DFT results

hexagonal PtAuAg2 [P-6m2]; HSE06; calculated E_gap: 0.00 eV